| Formula | Symmetry | Case | Functional | Remark | Electron effective mass [electron masses] |
|---|---|---|---|---|---|
| Cd₂ZnSeTe₂ | I4̄m2 | - | PBEsol | - | 0.06 |
| La₂O₂Te | I4/mmm | +4.5% isotropic strain within the (001) plane | PBEsol | doubtful | 1.71 |